Simulation summary

crystal  functional  longest C-C bond length within the adsorbate [Å]  Hf-Cl bond length within the adsorbate [Å]
Hf(CpH)CpCl adsorbed on Hf/N-terminated HfN(100)  rev-vdW-DF2  1.55  2.56